First-principles data

With MACE-MPA-0 (machine-learned potential), we obtain for HfZrTaO6 (P3m1) a volume of 10.9 A^3/atom.
Calculations on Si2N2O (Cmc21) (ε = +2% along [100], all other strain components zero) with LDA yield an electron band mass of 0.63 m_e.